| formula | method | stretched Hf-N bond length in the TS geometry (bond breaking) [Å] | magnitude of the TS imaginary frequency with the slab atoms held fixed [1/cm] | Q_ads^TS (Bader, net) [e] | zero-point vibrational energy correction to the forward reaction barrier [eV] |
|---|---|---|---|---|---|
| reaction Hf(N(CH3)2)3N* → Hf(N(CH3)2)3* + N* on Hf/N-terminated HfN(100) | rev-vdW-DF2 | 2.89 | 70 | -1.58 | -0.05 |